Computed values

GGA-PBE gives WCoNi₂ (space group F4̄3m) (remark: doubtful: it includes the strain energy of another functional's geometry) an enthalpy of formation of 0.09 eV atom⁻¹.

SevenNet-l3i5 (machine-learned potential) predicts that BaPbHf₂O₆ (space group P4/mmm) has an enthalpy of formation of -2.96 eV atom⁻¹.

TPSS gives Ti₂NbN₃ (space group Pmmm) (remark: doubtful: it includes the strain energy of another functional's geometry) an enthalpy of formation of -1.50 eV atom⁻¹.

r2SCAN meta-GGA predicts that IrNiGeSi (space group Pm) (remark: doubtful: it includes the strain energy of another functional's geometry) has an enthalpy of formation of -0.45 eV atom⁻¹.

SevenNet-0 (machine-learned potential) predicts that TaZr₃C₂Ge₂ (space group Cmm2) has an enthalpy of formation of -0.20 eV atom⁻¹.

PW91 gives Li₂NbSbO₆ (space group R3) (remark: doubtful: it includes the strain energy of another functional's geometry) an enthalpy of formation of -2.03 eV atom⁻¹.

DFT-LDA gives ordered WSe₀.₂₅Te₁.₇₅ (space group P3m1) an enthalpy of formation of -0.05 eV atom⁻¹.

GGA-PBE gives Sc₂BN₃ (space group I4/mmm) an enthalpy of formation of -0.79 eV atom⁻¹.

SevenNet-0 (machine-learned potential) gives CoPtGeSi (space group Pmn2₁) an enthalpy of formation of -0.49 eV atom⁻¹.

DFT-LDA predicts that ScCd₄ (space group I4/m) has an enthalpy of formation of -0.16 eV atom⁻¹.

GGA-PBE gives ordered TiTaSi₁.₅Ge₀.₅ (space group Pmm2) (remark: doubtful: it includes the strain energy of another functional's geometry) an enthalpy of formation of -0.35 eV atom⁻¹.

r2SCAN meta-GGA gives BaAlGa (space group P6̄m2) an enthalpy of formation of -0.44 eV atom⁻¹.

Experimentally, GaSb (F-43m) has a formation enthalpy of -41.8 kJ/mol, or -0.217 eV/atom (298 K). GGA-PBE predicts that GaSb (space group Pa-3) (remark: doubtful: it includes the strain energy of another functional's geometry) has an enthalpy of formation of -0.06 eV atom⁻¹.

SevenNet-0 (machine-learned potential) gives CoPtAl2 (space group P4/mmm) an enthalpy of formation of -0.81 eV atom⁻¹.

PET-OMAD-S (machine-learned potential) gives TaSiC2 (space group Pmm2) (remark: doubtful: it includes the strain energy of another functional's geometry) an enthalpy of formation of 0.39 eV atom⁻¹.

GGA-PBEsol gives ordered Zr₀.₅Hf₀.₅SiO₄ (space group Imm2) an enthalpy of formation of -2.95 eV atom⁻¹.

PBE+U predicts that Ba₃B₂V₃O₁₂ (space group P6̄2m) has an enthalpy of formation of -2.89 eV atom⁻¹.

Measurements on MgTiO3 (geikelite, R-3) find a formation enthalpy of -1572.8 kJ/mol (298.15 K). SevenNet-0 (machine-learned potential) gives MgTiO₃ (space group P4mm) an enthalpy of formation of -2.77 eV atom⁻¹.

PET-OMat-S (machine-learned potential) gives IrNiSi₂ (space group Pmm2) an enthalpy of formation of -0.50 eV atom⁻¹.

PBE+D3(BJ) predicts that Sc₂SeTe₂ (space group R3̄m) has an enthalpy of formation of -1.35 eV atom⁻¹.

r2SCAN meta-GGA gives TiVCu2 (space group Pmm2) (remark: doubtful: it includes the strain energy of another functional's geometry) an enthalpy of formation of 0.18 eV atom⁻¹.

DFT-LDA gives Ga3AlP4 (space group Cm) an enthalpy of formation of -0.45 eV atom⁻¹.

PBE+U predicts that LiNiHf₂F₁₁ (space group C2/m) has an enthalpy of formation of -3.71 eV atom⁻¹.

r2SCAN meta-GGA predicts that PbSnO₂Se (space group I4mm) (remark: doubtful: it includes the strain energy of another functional's geometry) has an enthalpy of formation of -0.99 eV atom⁻¹.